{"formula": "CrTi3HfN5", "sg": "I4mm", "xc": "PET-OMat-S (machine-learned potential)", "compression modulus [GPa]": 251}
{"formula": "W2Ir3Co3", "sg": "No. 38", "xc": "PET-OMat-S (machine-learned potential)", "compression modulus [GPa]": 299}
{"formula": "TiTaFe2", "sg": "No. 225", "xc": "r²SCAN", "remark": "doubtful", "compression modulus [GPa]": 169}
{"formula": "Ga6PAs2Sb3", "sg": "P3m1", "xc": "PET-OMat-S (machine-learned potential)", "compression modulus [GPa]": 52}